DFT results

## monoclinic hafnium(IV) oxide, substitutional Pd on the Hf site, overall spin moment 2 μB when the defect charge is +2, 1 μB when it is +1
HISS results
remark: such values missed their lab check
vertical optical emission energy, conduction band to defect, charge +2 before capture: 4.73 eV